the gas-phase dissociation BMe(OMe)2 → BMe(OMe) + OCH3 was studied in r2SCAN-D4//ωB97X-D3(BJ) (remark: not checked against measurements), where its bond dissociation energy at 0 K equals 5.38 eV. Within RPBE//r2SCAN+rVV10, the etch reaction TiO2(s) + 4 Hhfac(g) → Ti(hfac)4(g) + 2 H2O(g) of TiO2 bulk (space group I41/amd) (remark: only r2SCAN+rVV10 has a lab check's verdict) is found to have an overall reaction energy per atom removed of 0.89 eV. A nearest-neighbor C_N–O_i pair in β-Si3N4 (charge +1, Cs symmetry, atom: the defect's O, with 1 C and 1 Si as neighbours) was studied in r2SCAN, where its on-site force constant (stiffest axis, with all other atoms held) equals 95.7 eV/Å², its on-site force constant (middle axis, with all other atoms held) equals 11.3 eV/Å² and its on-site force constant (softest axis, with all other atoms held) equals 5.60 eV/Å². gaseous InH2Br⁺ (doublet, cation of: bromodihydridoindium) was studied in ωB97X-D3(BJ), where its Hirshfeld charge on the In atom equals 0.77 e, its Hirshfeld charge on each H atom equals -0.04 e, its Hirshfeld charge on the Br atom equals 0.32 e, its Hirshfeld spin population on the In atom equals 0.02, its Hirshfeld spin population on each H atom equals 0.01 and its Hirshfeld spin population on the Br atom equals 0.97. Within PBEsol + defect scattering theory, the point defect V_Al in Al2Ca (space group Fd-3m, no. 227) (remark: not checked against measurements) is found to have a residual resistivity in the dilute limit of 15.8 μΩ cm per at.%. Within rev-vdW-DF2//r2SCAN+rVV10, RuO4 adsorbed on bare Mo(110) (1.12 nm² cell) (remark: this method missed its lab check on desorption) is found to have a molecular adsorption energy (negative if bound) of -8.10 eV. an adsorbed Pt3 cluster on fully H-capped 4H-SiC(0001) (one Si–H bond per top-layer Si) (lowest-energy structure found, surface reactions included) was studied in PBEsol (remark: the same calculation in r2SCAN+rVV10 missed its lab check; it reacts with the surface, and a lower structure may well be missing; the program warned about an electronic state), where its binding energy per atom against free atoms (positive if bound) equals 5.48 eV. Y in place of Hf paired with a vacancy of O at the 180° domain wall on (100) in polar orthorhombic (Pca21) Hf0.5Zr0.5O2 (with the tetragonal pattern reversed and the polar layers in register, cations ordered in planes that alternate along c, charge +1, defect at (0, 0, 0) and (-0.25, -0.25, 0.25) of the non-polar parent's cell, 3-fold O site, one defect per 51 Å² of wall) was studied in PBEsol on r2SCAN+rVV10 geometries (remark: not checked against measurements; uncorrected for its images' field, which can attract the wall), where its size of its energy difference between the two domains equals 0.008 eV.